DFT results

- ZrCl$_4$ on the fluorinated α-Al$_2$O$_3$ (1$\bar{1}$02) face with 8.2 on-top F and 8.2 bridging F per square nanometre, intact molecule, surface coverage 0.82 nm^-2: r2SCAN+rVV10 (remark: partly dissociated, with a bond stretched by over 18%; the surface is metastable, as it has a lower form; a bond of the surface opens) d$_{min}$(Zr_ads-F_surf) 2.23 Å, d$_{min}$(Cl_ads-Al_surf) 2.15 Å, largest change in Zr-Cl bond length on adsorption 0.537 Å